Formula & Space group & Functional & Remark & Magnetic moment per atom [μ_B/atom] \\
\hline
Ca$_3$CdS$_4$ & Pm$\bar{3}$m, #221 & r2SCAN+rVV10 & - & 0.00 \\
Pt3CuAg5 & Cmcm & r2SCAN+rVV10 & - & 0.00 \\
Cr$_3$MoO$_6$ & R3, #146 & r2SCAN+U & - & 0.00 \\
cesium metatantalate & P2$_1$/c, #14 & r2SCAN+rVV10 & - & 0.00 \\
orthorhombic zinc silicon nitride & Pna2$_1$, #33 & DFT-HSE06 & - & 0.00 \\
CsLaRu$_4$As$_4$ & P4/mmm, #123 & DFT-PBEsol & - & 0.00 \\
Mo$_2$SbS$_2$ & P2$_1$/m, #11 & DFT-r2SCAN & - & 0.00 \\
K1 O3 Sb1 Sn1 & P2$_1$3, no. 198 & DFT-r2SCAN & - & 0.00 \\
MoGa$_6$Al$_7$Sb$_6$As$_7$S & R3, #146 & r2SCAN+rVV10 & - & 0.00 \\
Ti$_4$V$_2$NiPd & Pmmm, #47 & DFT-r2SCAN & - & 0.00 \\
In$_2$Ta$_3$S$_6$ & P321, #150 & DFT-r2SCAN & - & 0.00 \\
CaGe$_{38}$TcTe$_8$Se$_{32}$ & P1, #1 & DFT-r2SCAN & the magnetic order is undecided & 0.06 \\
Nb$_3$Ga$_2$ & P4/mbm, #127 & DFT-r2SCAN & - & 0.00 \\
LaAgSe & P6$_3$/mmc, #194 & DFT-r2SCAN & - & 0.00 \\
Ta3Nb4N8 & P-6m2 & DFT-r2SCAN & - & 0.00 \\
CsAl$_7$O$_2$N$_6$ & I$\bar{4}$m2, #119 & r2SCAN+rVV10 & - & 0.00 \\